{"formula": "titanium monosilicide", "sg": "Pnma, No. 62", "case": "interstitial boron atom, energetically preferred site, B with 2 Si and 4 Ti neighbors", "xc": "r2SCAN", "shortest B-Si distance [Å]": 1.99, "shortest B-Ti distance [Å]": 2.08, "distance of B from the nearest ideal Ti site [Å]": 1.85}
{"formula": "tungsten disilicide", "sg": "I4/mmm, No. 139", "case": "B trapped at a vacancy of W, B adjacent to 4 Si and 3 W", "xc": "r2SCAN", "shortest B-Si distance [Å]": 1.96, "shortest B-W distance [Å]": 2.44, "distance of B from the nearest ideal Si site (an occupied one) [Å]": 1.66, "distance of B from the nearest vacated W site [Å]": 2.6}
{"formula": "titanium disilicide", "sg": "Fddd, No. 70", "case": "B trapped at a vacancy of Si, B adjacent to 3 Si and 3 Ti", "xc": "r2SCAN", "shortest B-Si distance [Å]": 2.00, "shortest B-Ti distance [Å]": 2.42, "distance of B from the nearest ideal Si site (a vacated one) [Å]": 1.36}